Computed values

PW91 gives ClCuMgP (space group Pmm2) (-0.75% [100] uniaxial strain) a mean atomic volume of 22.6 A^3/atom.